An In atom (with a share of the trapped electrons; neighbours O at 2.11, 2.12 and 2.13 Å; nearest metal In at 2.68 Å; 2.64 Å from the defect) at an O vacancy holding one H (charge -1; as H on metal; the missing O was bonded to 1 In, 1 Ga and 1 Zn; nearest metals Ga at 1.8 Å, Zn at 1.9 Å, In at 2.6 Å, Ga at 2.8 Å and Ga at 3.4 Å) in a-InGaZnO4 at a low density of 5.53 g/cm³ was studied in HSE06 on r2SCAN geometries (remark: such values missed their lab check, which had only other elements; a learned potential made the glass; metals trap two of the electrons, and in HSE06 such forms are almost never as stable as charge +1), where its C_Q (e²qQ/h) of ¹¹⁵In equals 332 MHz and its quadrupole asymmetry parameter η equals 0.83.